r²SCAN+rVV10 run on substrate-free ZrO2 film with a thickness of 6 cation layers, cut parallel to the (010) plane of the polar Pca21 crystal, gadolinium substituted for zirconium in the second cation layer, 2 Gd and 1 oxygen vacancy per 54 Å² (2×1) cell, bare surfaces, polar axis along c (remark: this method missed its lab check; the doped film is only metastable; the doped film is only metastable with the dopants in the middle; includes a rearrangement of a face with the dopants in the middle) finished: segregation energy (mid-film reference, negative values favorable) = 0.222 eV per Gd
LDA on r²SCAN+rVV10 geometries run on vacuum-separated HfO2 (101) slab containing 6 cation planes and constructed from the tetragonal structure (space group P42/nmc), indexed on a 3.6 × 3.6 × 5.2 Å cell, with 2 H2O taken up on each face, doped with 2 Gd for Hf and 1 O vacancy per 45 Å² cell, dopants in the outermost cation layer at the face with the lower vacuum level before doping (remark: the same calculation in r2SCAN+rVV10 missed its lab check; includes the doped film's leaving its phase; the doped film is only metastable with the dopants in the middle) finished: segregation energy (mid-film reference, negative values favorable) = -0.165 eV per Gd
PBEsol on r²SCAN+rVV10 geometries run on isolated slab with 6 metal-atom layers built from bulk P21/c Hf0.5Zr0.5O2 in the (-111) orientation, Hf and Zr in alternate planes, with 2 H2O taken up on each face, doped with 2 Gd for Hf and 1 O vacancy per 44 Å² cell, dopants in the second cation layer at the face with the higher vacuum level before doping (remark: the same calculation in r2SCAN+rVV10 missed its lab check) finished: segregation energy (mid-film reference, negative values favorable) = -0.257 eV per Gd